DFT results

r²SCAN with HSE06 band edges run on YAG (Al5O12Y3), P_Y finished: lowest stable charge state = -2 e